Calculated properties

| Compound | Space group | Method | Remark | Result |
|---|---|---|---|---|
| tetragonal Zr2NbGa2 | P4/mbm, No. 127 | r²SCAN | - | zz component of the Zr electric-field-gradient tensor in its principal axis system 2.01 ×10²¹ V/m²; EFG asymmetry (Zr) 0.02; abs(C_Q) for Zr 8.55 MHz; max. NQR freq. (Zr) 2.56 MHz; zz component of the Nb electric-field-gradient tensor in its principal axis system 7.35 ×10²¹ V/m²; EFG asymmetry (Nb) 0.00 |
| orthorhombic PdPtAu4 | Amm2, No. 38 | r²SCAN | - | Pd–Au nearest-neighbor distance 2.81 angstrom; Pt–Au nearest-neighbor distance 2.81 angstrom |
| tetragonal K7O2IBr2 | I4/mmm, No. 139 | r2SCAN+rVV10 | - | splitting of the top two valence bands 0.00 eV |
| orthorhombic ordered Na0.75Li0.25F | Cmmm, No. 65 | r²SCAN | - | effective hole mass along the crystallographic c axis 6.5 m0; m*_h,b 6.7 m0; effective mass of holes in the a direction 6.8 m0 |
| tetragonal TaRu5Ga4 | P4/mmm, No. 123 | r²SCAN | - | average Bader volume of Ta 12.1 Å^3; average Bader volume of Ru 16.6 Å^3; average Bader volume of Ga 11.2 Å^3 |
| orthorhombic SrAgAl | Pnma, No. 62 | r²SCAN | - | imaginary part of the dielectric constant due to interband transitions at 3 eV 7.9; imaginary part of the dielectric constant due to interband transitions at 5 eV 3.0 |
| RhPd2Pt | P4/mmm | r²SCAN | - | net magnetization 0.57 μB/atom |
| K2NpTa3O12 | R-3m | r²SCAN | - | zz component of the K electric-field-gradient tensor in its principal axis system 0.90 ×10²¹ V/m²; EFG asymmetry (K) 0.00; abs(C_Q) for K 1.31 MHz; max. NQR freq. (K) 0.655 MHz; zz component of the Np electric-field-gradient tensor in its principal axis system 0.41 ×10²¹ V/m²; EFG asymmetry (Np) 0.00 |
| hexagonal Sr2PdIn3 | P6_3/mmc, No. 194 | r²SCAN | - | Pd–In nearest-neighbor distance 2.93 angstrom; Sr–In nearest-neighbor distance 3.44 angstrom |
| orthorhombic HfNiB4 | Pbam, No. 55 | r²SCAN | - | ρ × λ (worst axis) 22.4 ×10⁻¹⁶ Ω m² |
| tetragonal Fe6Co2N | I4/mmm, No. 139 | r²SCAN | - | average interband dielectric loss factor ε″ over the 800–2500 nm band 45 |
| cubic AuBiSb | P2_13, No. 198 | r2SCAN+rVV10 | metallic, and in good metals electrons carry most of the heat | Pugh's ratio B/G 3.18; speed of sound (longitudinal) 3.22 km/s; transverse sound velocity 1.51 km/s; Debye sound velocity v_D 1.70 km/s; Debye characteristic temperature 170 K; minimal lattice thermal conductivity (k_min) 0.39 W/m·K |